We ran WC on ScSbTe(100) surface [#139] (film 10.3 angstroms in thickness) (remark: doubtful: it includes the strain energy of another functional's geometry) and found that its E<sub>surf</sub> is 0.78 J/m².

We ran r2SCAN+SOC on Mg<sub>4</sub>CuGa(001) surface [#15] (film 7.2 angstroms in thickness) (remark: doubtful: it includes the strain energy of another functional's geometry) and found that its E<sub>surf</sub> is 0.94 J/m².

When Ag<sub>2</sub>TeS<sub>3</sub>(010) surface [#9] (film 5.7 angstroms in thickness) is calculated with DFT-PBEsol, the E<sub>surf</sub> is 0.23 J/m².

When LaGa<sub>3</sub>Al(100) surface [#107] (film 11.2 angstroms in thickness) is calculated with rMS-RPBEl (remark: doubtful: it includes the strain energy of another functional's geometry), the E<sub>surf</sub> is 0.65 J/m².

When the (110) surface of TiIrZnGa [F-43m] (6.5 Å film) is calculated with MACE-MPA-0 (machine-learned potential), the E<sub>surf</sub> is 1.30 J/m².

When Hf<sub>5</sub>C<sub>4</sub>N(010) surface [#71] (film 4.6 angstroms in thickness) is calculated with PET-OMat-S (machine-learned potential), the E<sub>surf</sub> is 1.66 J/m².

We ran r2SCAN+SOC on the (11-20) surface of SrMgAuAg [R3m] (14.0 Å film) (remark: doubtful: it includes the strain energy of another functional's geometry) and found that its E<sub>surf</sub> is 0.79 J/m².

We ran DFT-PBEsol on PdAu<sub>2</sub>Sn<sub>2</sub>Sb<sub>2</sub>(010) surface [#12] (film 10.6 angstroms in thickness) and found that its E<sub>surf</sub> is 0.82 J/m².

We ran HISS on the (100) surface of Zn5S2SeTe2 [I-4m2] (4.0 Å film) (remark: doubtful: it includes the strain energy of another functional's geometry) and found that its E<sub>surf</sub> is 0.29 J/m².

When Fe<sub>4</sub>ZnGa(100) surface [#12] (film 10.5 angstroms in thickness) is calculated with DFT-PBEsol, the E<sub>surf</sub> is 2.73 J/m².

When BaAg<sub>2</sub>Zn<sub>2</sub>(100) surface [#139] (film 4.7 angstroms in thickness) is calculated with r2SCAN+SOC, the E<sub>surf</sub> is 0.70 J/m².

We ran PET-OMat-S (machine-learned potential) on TaCrAlC(11-20) surface [#187] (film 4.5 angstroms in thickness) and found that its E<sub>surf</sub> is 2.47 J/m².

When the (110) surface of Pb3SeTe2 [P4/nmm] (9.6 Å film) is calculated with DFT (r2SCAN) (remark: doubtful: the k-mesh, or the interpolation on it, may be too coarse), the E<sub>surf</sub> is 0.17 J/m².

When TiAg<sub>2</sub>(10-11) surface [#191] (film 4.5 angstroms in thickness) is calculated with EAM (force field) (remark: doubtful: the reference from which the result counts may be unsound), the E<sub>surf</sub> is 1.06 J/m².

We ran rev-vdW-DF2 on Ni<sub>2</sub>CuAl<sub>4</sub>(11-20) surface [#166] (film 10.1 angstroms in thickness) (remark: doubtful: it includes the strain energy of another functional's geometry) and found that its E<sub>surf</sub> is 1.59 J/m².

When the (11-20) surface of Zr4CSb2As [P-3m1] (9.0 Å film) is calculated with HSE12s (remark: doubtful: it includes the strain energy of another functional's geometry), the E<sub>surf</sub> is 1.43 J/m².